{"formula": "ZrIr₂Zn", "sg": "P4/mmm, #123", "case": "(110) biaxial strain, ε = -1.5%", "xc": "hybrid DFT (HSE06)", "remark": "without LO-TO splitting", "ω_max(Γ) [cm^-1]": 235}
{"formula": "LuLiSSe", "sg": "R-3m, #166", "xc": "DFT (PBEsol)", "remark": "without LO-TO splitting", "ω_max(Γ) [cm^-1]": 332}
{"formula": "Sn₃STe₅", "sg": "P3m1, #156", "xc": "rVV10", "remark": "without LO-TO splitting", "ω_max(Γ) [cm^-1]": 160}
{"formula": "GaSeBr", "sg": "P2₁/m, #11", "case": "in the unit cell of GaSeCl", "xc": "rVV10", "remark": "without LO-TO splitting", "ω_max(Γ) [cm^-1]": 313}